Calculated properties

* substitutional Si on the Al site at the Σ5(210)[001] symmetric tilt grain boundary of CsCl-type RuAl, areal solute density 0.84 atoms/nm²: RPBE (remark: not checked against measurements) segregation energy from the same sort of site in bulk RuAl (negative if bound) at the most stable site -0.37 eV